## BaSrAgSbO6 [I-4]
TM results
remark: doubtful
directional harmonic mean hole mass ⟨1/mh*⟩⁻¹: 1.189 m_0